{"compound": "(11-21) Al3CuEr3Ge2 surface", "space_group": "P-62m, #189", "method": "PBEsol", "γ_surf [J m-2]": 1.4}
{"compound": "Hf3Ge2", "space_group": "P4/mbm", "system": "(210) surface", "method": "PBEsol", "γ_surf [J m-2]": 2.2}
{"compound": "(11-26) AlFe5Mn2 surface", "space_group": "R-3m, #166", "method": "r2SCAN", "γ_surf [J m-2]": 2.1}
{"compound": "(0 1 0) CuKSe3Zr surface", "space_group": "Cmcm, #63", "method": "r2SCAN", "γ_surf [J m-2]": 0.3}
{"compound": "(1 1 0) Ge3O8Zn2 surface", "space_group": "P4332, #212", "method": "r2SCAN", "γ_surf [J m-2]": 1.2}
{"compound": "(1 0 5) Ba7O16Sr surface", "space_group": "I-42m, #121", "method": "r2SCAN", "γ_surf [J m-2]": 0.6}
{"compound": "(1 1 0) sulvanite Cu3NbTe4 surface", "method": "r2SCAN", "γ_surf [J m-2]": 0.5}
{"compound": "(0 0 1) C3Ce3Fe surface", "space_group": "Cmcm, #63", "method": "r2SCAN", "γ_surf [J m-2]": 1.1}
{"compound": "(1 1 1) Sn2Ta surface", "space_group": "Fddd, #70", "method": "LDA", "γ_surf [J m-2]": 1.4}
{"compound": "(2 1 1) Pb15Te16Zn surface", "space_group": "Im-3m, #229", "method": "r2SCAN", "γ_surf [J m-2]": 0.3}
{"compound": "KSnO(AsO4)", "space_group": "Pna21", "system": "(011) surface", "method": "r2SCAN", "γ_surf [J m-2]": 0.8}
{"compound": "(1 2 0) GaMg2N4P surface", "space_group": "Pmn21, #31", "method": "r2SCAN", "γ_surf [J m-2]": 1.6}